Simulation summary

formula; case; theory; remark; oxygen-17 quadrupolar coupling C_Q [MHz]
InGaZnO4 with an amorphous structure; "O atom (bonded to 2 In and 1 Ga; to 3 In and 1 Ga without the defect; 1.58 Å from the defect) at interstitial H (charge -1; as a hydroxyl; nearest metals Ga at 2.3 Å, Ga at 2.5 Å, Zn at 2.8 Å, In at 2.9 Å and In at 3.0 Å)"; HSE06 on r²SCAN geometries; "such values missed their lab check; a learned potential made the glass; it may ionize in a larger cell; metals trap two of the electrons, and in HSE06 such forms are almost never as stable as charge +1; includes a lasting rearrangement of the glass; the sign means little, as η is near 1"; 3.51